DFT results

Crystal; Symmetry; Theory; vt (polycrystal) [km s⁻¹]; θD^el [K]
Ca2HfZrSbP3; Pm; PET-MAD-S 1.6 (machine-learned potential); 3.162; 367.8